MoOCl4/monolayer MoS2, freestanding, associative (non-dissociative) adsorption at 0.72 nm⁻² by r²SCAN+rVV10 (remark: the gap nearly closes, so it's sensitive to the cell and method) => shortest nonbonded distance from adsorbate Mo to surface S 4.08 Å, largest change in Mo-Cl bond length on adsorption 0.004 Å, largest change in Mo-O bond length on adsorption -0.001 Å